GaAs (gallium monoarsenide), complex of boron on the gallium site and a gallium vacancy, charge 0, spin 3/2, about Cs symmetry, nucleus: As with 1 B at 2.13 Å and 2 Ga at 2.49 to 2.50 Å, with the most spin by r2SCAN on HSE06 geometries (remark: the ground state is unsure) => quadrupole coupling eQVzz/h of ⁷⁵As 56.4 MHz, net spin on the atom (in its Voronoi cell) 0.532 electrons